Q: What does r²SCAN+rVV10 give for the reaction O-H* + LaCp3 → O-La(C5H5)2* + CpH (LaCp3 = tris(cyclopentadienyl)lanthanum) at a full inhibitor layer of aniline (bound by aniline + OH* → C6H6N* + H2O; 4.2 per nm²) on a-HfO<sub>2</sub> with a surface OH coverage of 6.7 per nm² (1.19 nm² cell) (remark: a surface atom is drawn up, over an unknown barrier; an unconfirmed saddle; one patch of a glass that a learned potential made)?
A: The transition-state Bader charge of the reacting O atom is -1.24 e, the transition-state Bader charge of the reacting H atom is 0.37 e, the transition-state Bader charge of the reacting La atom is 1.93 e and the transition-state Bader charge of the reacting C atom is -0.23 e.

Task: estimate the r²SCAN+rVV10 result for the reaction O-[C3H9Si]* + NiCp2 → O-Ni(C5H5)* + [C3H9Si]C5H5 (NiCp2 = bis(cyclopentadienyl)nickel) at a full inhibitor layer of (dimethylamino)trimethylsilane (bound by SiMe3(NMe2) + H* → SiC3H9* + C2H7N; 2.8 per nm²) on a-SiO<sub>2</sub> with a surface OH coverage of 4.1 per nm² (1.45 nm² cell) (remark: one patch of a glass that a learned potential made; the slab has a lower form).
Answer: transition-state Bader charge of the reacting O atom -1.60 e, transition-state Bader charge of the reacting Si atom 2.84 e, transition-state Bader charge of the reacting Ni atom 0.93 e and transition-state Bader charge of the reacting C atom -0.29 e

Q: What does r²SCAN+rVV10 give for the reaction O-H* + MoCl5 → O-MoCl4* + HCl at a full inhibitor layer of benzoic acid (bound by PhCOOH + OH* → C7H5O2* + H2O; 4.5 per nm²), less one molecule per cell, on a-Al<sub>2</sub>O<sub>3</sub> with a surface OH coverage of 7.2 per nm² (1.11 nm² cell) (remark: an unconfirmed saddle; one patch of a glass that a learned potential made; other bonds change too; the slab has a lower form)?
A: The transition-state Bader charge of the reacting O atom is -1.17 e, the transition-state Bader charge of the reacting H atom is 0.50 e, the transition-state Bader charge of the reacting Mo atom is 2.21 e and the transition-state Bader charge of the reacting Cl atom is -0.51 e.

Task: estimate the r²SCAN+rVV10 result for the reaction RuCpEt(CO)2 → Ru(C5H5)Et(CO)* + CO* (RuCpEt(CO)2 = dicarbonyl(cyclopentadienyl)(ethyl)ruthenium) on native-oxide model for ruthenium consisting of a disordered RuO<sub>2</sub> layer on Ru(0001) with 3.8 OH per square nanometre (1.57 nm² cell) (remark: one patch of a glass that a learned potential made).
Answer: transition-state Bader charge of the reacting O atom -0.96 e and transition-state Bader charge of the reacting C atom 0.92 e